Calculated properties

With r²SCAN+rVV10, we obtain for polar orthorhombic HfO₂ (space group Pca2_1) with 12.5% of the cations replaced by Lu and 12.5% by Ta (unstressed, disorder represented by a single Hf₂₄Lu₄Ta₄O₆₄ quasirandom cell) an effective coordination number of Lu of 6.7, a mean bond length of Lu of 2.222 Å, an effective coordination number of Hf of 6.7, a mean bond length of Hf of 2.131 Å, an effective coordination number of Ta of 6.5 and a mean bond length of Ta of 2.041 Å.
With RPBE at r²SCAN's lattice, we obtain for a Sr(Hf)-C(O) pair in m-HfO₂ (charge +4, at a 3-fold site of O, C1 symmetry, local vibrational mode: the 3rd highest of 4, mostly of atoms other than the defect's C) (remark: its lab check passed, but had no case like this) a harmonic wavenumber of 1060 cm-1.